At the transition-state theory on RPBE//r2SCAN+rVV10 level, the reaction BH2* → BH* + H* (decomposition of an adsorbed fragment; the group's H moves to a surface Si atom that is three or more bonds from its site, and its B atom bonds to a surface Si atom that is two bonds from its site) at the two atoms of one dimer (Si-BH2 and Si-H) on otherwise clean Si(001)-2×1, strained by +1.5% in its plane (2.44 nm² cell) (remark: r2SCAN+rVV10 missed its lab check on barriers; a bare dimer is flat rather than buckled in some state; a spin crossing wasn't calculated; on this stretched face a flat dimer may be lower; other bonds change too; the surface rearranged as it relaxed) shows a log₁₀ of the first-order rate constant for barrier crossing at 400 °C, in s⁻¹ of -0.3, a log₁₀ of the first-order rate constant for barrier crossing at 600 °C, in s⁻¹ of 2.9, a log₁₀ of the first-order rate constant for barrier crossing at 800 °C, in s⁻¹ of 4.9 and a log₁₀ of the first-order rate constant for barrier crossing at 1000 °C, in s⁻¹ of 6.3.